Re3Pt5 in Cmmm
functional: r2SCAN meta-GGA
ΔEf: 0.04 eV atom⁻¹

Ag2HgSiSe2Te2 in Pm, -3.6% uniaxial strain along [001]
functional: DFT (PBEsol)
strain energy per atom: 4.473 meV per atom
tension-positive uniaxial stress: -1.343 GPa

tetragonal Sr2FeMoO6 in #123
functional: DFT (PBEsol)
near-Fermi-level density of states (DOS, window half-width ≈ 0.2 eV): 0.293 states/eV per atom
DOS spin polarization near EF: -32.63 %
maximum spin magnetic moment on a single atom: 3.356 μ_B

Hf2TlC MAX phase
functional: r2SCAN meta-GGA
volume per atom: 17.7 Å³/atom

tetragonal HfTiAg in #107
functional: DFT (PBEsol)
elastic modulus C13: 109.2 GPa
elastic modulus C33: 157.2 GPa
elastic modulus C44: 77.02 GPa
Poisson's ratio (Voigt–Reuss–Hill average): 0.315
polycrystalline longitudinal sound velocity: 4.383 km/s
transverse elastic wave velocity in the polycrystal: 2.279 km/s

monoclinic RbTiSe2 in #15
functional: r2SCAN meta-GGA
ΔEf: -1.44 eV atom⁻¹

trigonal MnRe2O8 in #164, +1% (0001) biaxial strain
functional: CAM-B3LYP
remark: not the ground state
maximum spin magnetic moment on a single atom: 4.555 μ_B

tetragonal Nb3MoRu2 in #123
functional: revTPSS
remark: doubtful: it includes the strain energy of another functional's geometry
ΔEf: -0.17 eV atom⁻¹

hexagonal RbKInSb in #187
functional: HSE06 hybrid DFT
calculated band gap: 0.00 eV

cubic PdSi in #216
functional: PET-OMat-S (machine-learned potential)
ΔEf: -0.05 eV atom⁻¹
experimental value: PdSi (Pnma): formation enthalpy = -57.7 kJ/mol (298 K)

Sc4CSeS2 in Cmme
functional: PET-OMAD-S (machine-learned potential)
volume per atom: 16.7 Å³/atom

h-BN in P63/mmc, -3% biaxial strain in the (0001) plane
functional: rev-vdW-DF2
strain energy per atom: 59.23 meV per atom
average in-plane stress (tensile positive): -37.80 GPa